DFT results

According to LDA, Y$_6$Ga$_2$N (Fm-3m) has a DOS near E$_F$ (about ±0.2 eV) of 0.673 states/eV per atom.
According to rev-vdW-DF2, NbWMoSe6 (Cm) has a DOS near E$_F$ (about ±0.2 eV) of 0.417 states/eV per atom.
According to LDA, Fe$_2$Co$_3$Ga (C2/m) has a DOS near E$_F$ (about ±0.2 eV) of 0.877 states/eV per atom, a spin polarization near the Fermi level of -50.12 % and a maximum local spin moment of 2.444 μB.
At the r2SCAN level, Mg4LaIn3 (P4/mmm) shows a DOS near E$_F$ (about ±0.2 eV) of 0.364 states/eV per atom, an isotropic shear modulus μ (Hill approximation) of 27.56 GPa, a Hill Young's modulus E$_H$ of 69.13 GPa, a C$_{11}$ of 81.36 GPa, a C$_{12}$ of 27.66 GPa and a C$_{13}$ of 31.20 GPa.